DFT results

intermetallic RhPd, (0001) film, about 9 Å thick ({0001} on the underlying hexagonal axes) | PBEsol | cell length a 2.702 angstrom | average nearest-neighbour interatomic distance 2.664 angstrom | out-of-plane distance between the outermost atoms 6.618 angstrom
GaAlP2 (C2/m), (100) surface, 6.4 Å film | TASK | ionisation energy 5.85 eV